Compound, Space group, Case, Method, Remark, Result
an extra Ga atom in amorphous SiOₓ with x = 1.5, -, mean over cells' lowest sites, HSE06 on r2SCAN geometries, not checked against measurements; the glass is a bond-switching model, (+/0) CTL above the VBM 2.53 eV
HfZrO4, Cmmm, "F on O's site, on the 4g site with 1 Hf + 2 Zr neighbours at a mean 2.10 Å", r2SCAN with HSE06 band edges + a polaron self-interaction correction, the host's gap may be too narrow; this method missed its lab check, (+/0) CTL above the VBM 4.67 eV; (+/0) CTL below the CBM 0.63 eV
GaN, -, "Re substitutional on Ga (ReGa), total magnetization (μB): 2 for q = +2, 1 for q = +1", DD-r2SCAN, -, (2+/+) CTL above the VBM 2.31 eV; (2+/+) CTL below the CBM 1.38 eV
4H-SiC, -, "Au interstitial defect (Au_i), net spin moment: 1 μB for charge +2, 0 μB for charge +1, metastable defect configuration for charge +1", HISS, this method missed its lab check, (2+/+) CTL above the VBM 0.73 eV; (2+/+) CTL below the CBM 2.95 eV
HfO2, Pca21, interstitial Co, DD-RSH-CAM, a lower state may be missing; less sure for a partly filled d or f shell; this method missed its lab check, (3+/2+) CTL above the VBM 1.19 eV; (3+/2+) CTL below the CBM 5.92 eV; (2+/+) CTL above the VBM 4.41 eV; (2+/+) CTL below the CBM 2.69 eV; (+/0) CTL above the VBM 5.54 eV; (+/0) CTL below the CBM 1.56 eV
monoclinic ZrO2, P21/c, "F on O's site next to a vacancy of O, in its lowest form at each charge", DFT-r2SCAN, one charge would lose its carrier to a band; not checked against measurements, (0/-) CTL above the VBM 4.22 eV; pressure coefficient of the energy separation from the VBM up to the (0/-1) level 12 meV/GPa; pressure coefficient of the depth of the (0/-1) charge transition level below the conduction band edge -11 meV/GPa
ZrSiO4, I41/amd, Y on Si's site, DD-RSH-CAM, the carriers may be the host's own; a charge may not be stable; this method missed its lab check, (3+/2+) CTL above the VBM 1.09 eV; (3+/2+) CTL below the CBM 6.89 eV
β-Si3N4, P63/m, "Y substitutional on Si (YSi), net spin moment: 1 μB for charge -2, 0 μB for charge -3, metastable defect configuration for charge -2", DFT-r2SCAN, one charge is never the lowest (negative U); this method missed its lab check, (2-/3-) CTL above the VBM 4.43 eV; (2-/3-) CTL below the CBM 0.56 eV